DFT results

## (110) face of GaSb with no preadsorbed species, etch step CH2F2(g) → CH2F (on 1 Sb) + F (on 1 Ga) (CH2F2 breaking its C-F bond), 1.58 nm² cell
r²SCAN+rVV10 results
scissile F–C bond length in the transition structure: 1.89 Å
lower bound on the imaginary frequency of the transition state: 446 cm^-1

## bare Ag(111), etch step CHF3(g) → CHF2 (on 1 Ag) + F (on 3 Ag) (CHF3 breaking its C-F bond), 1.15 nm² cell
r²SCAN+rVV10 results
r(F-C) at the TS, bond broken: 2.16 Å
lower bound on the imaginary frequency of the transition state: 286 cm^-1